{"formula": "tetragonal TaSiC₂", "sg": "P4̄m2", "xc": "optB88-vdW", "DOS near EF (about ±0.2 eV) [states/eV per atom]": 0.541, "mean Fermi velocity ⟨vF⟩ [10⁵ m/s]": 3.948}
{"formula": "hexagonal BiVS₄", "sg": "P6̄m2", "case": "uniaxially strained by +2.4% along [112̄0], zero transverse strain", "xc": "LDA", "DOS near EF (about ±0.2 eV) [states/eV per atom]": 0.812, "spin polarisation in the vicinity of the Fermi level [%]": -28.41, "largest atomic spin magnetic moment [Bohr magnetons]": 0.632}
{"formula": "B2 RuGa", "case": "same cell size and shape as RuAl", "xc": "rVV10", "DOS near EF (about ±0.2 eV) [states/eV per atom]": 0.954, "mean Fermi velocity ⟨vF⟩ [10⁵ m/s]": 4.555}
{"formula": "cubic YSe", "sg": "Fm3̄m", "case": "same cell size and shape as YS", "xc": "LDA", "DOS near EF (about ±0.2 eV) [states/eV per atom]": 0.388, "mean Fermi velocity ⟨vF⟩ [10⁵ m/s]": 10.39}
{"formula": "Si5C3Ge2", "sg": "I-4m2", "case": "+1.6% biaxial strain in the (001) plane, other dimensions held", "xc": "SCAN", "DOS near EF (about ±0.2 eV) [states/eV per atom]": 0.190}
{"formula": "NaCl-type GaP", "xc": "revPBE", "DOS near EF (about ±0.2 eV) [states/eV per atom]": 0.566, "mean Fermi velocity ⟨vF⟩ [10⁵ m/s]": 7.830, "E − EZB [meV/atom]": 433.5}
{"formula": "tetragonal TaWCo₆", "sg": "P4/mmm", "case": "+0.8% biaxial strain parallel to (001)", "xc": "rSCAN", "DOS near EF (about ±0.2 eV) [states/eV per atom]": 0.852}
{"formula": "hcp Mo", "xc": "r²SCAN", "DOS near EF (about ±0.2 eV) [states/eV per atom]": 1.169, "mean Fermi velocity ⟨vF⟩ [10⁵ m/s]": 5.463}
{"formula": "cubic perovskite SrTaO₃", "sg": "Pm3̄m", "xc": "r²SCAN", "DOS near EF (about ±0.2 eV) [states/eV per atom]": 0.225}
{"formula": "orthorhombic CrGeTe₂", "sg": "Pnnm", "case": "-0.8% biaxial strain parallel to (001)", "xc": "PBE", "DOS near EF (about ±0.2 eV) [states/eV per atom]": 0.263, "spin polarisation in the vicinity of the Fermi level [%]": 98.07, "largest atomic spin magnetic moment [Bohr magnetons]": 3.445, "strain energy per atom [meV/atom]": 0.930, "average in-plane stress (tensile positive) [GPa]": -0.611}
{"formula": "β-TiBr₃", "case": "+3.6% biaxial strain parallel to (0001)", "xc": "LDA", "remark": "doubtful", "DOS near EF (about ±0.2 eV) [states/eV per atom]": 0.580, "spin polarisation in the vicinity of the Fermi level [%]": 34.19}
{"formula": "Ti4CN3", "sg": "R-3m", "case": "-3% biaxial strain in the (0001) plane", "xc": "PBEsol", "DOS near EF (about ±0.2 eV) [states/eV per atom]": 0.330, "strain energy per atom [meV/atom]": 34.24, "average in-plane stress (tensile positive) [GPa]": -20.12}
{"formula": "cubic Cs₂CdHgH₆", "sg": "Fm3̄m", "xc": "LDA (VWN)", "DOS near EF (about ±0.2 eV) [states/eV per atom]": 0.140}
{"formula": "TlScTe2", "sg": "P4/mmm", "case": "on the lattice of TlGaTe2", "xc": "LDA", "remark": "doubtful", "DOS near EF (about ±0.2 eV) [states/eV per atom]": 0.798, "mean Fermi velocity ⟨vF⟩ [10⁵ m/s]": 3.931}
{"formula": "hexagonal VReS₄", "sg": "P6̄m2", "case": "P = 6 GPa", "xc": "LDA", "DOS near EF (about ±0.2 eV) [states/eV per atom]": 0.618}
{"formula": "rhombohedral ZrTi₃N₄", "sg": "R3̄m", "case": "-1.6% biaxial strain parallel to (0001)", "xc": "PBE", "DOS near EF (about ±0.2 eV) [states/eV per atom]": 0.378}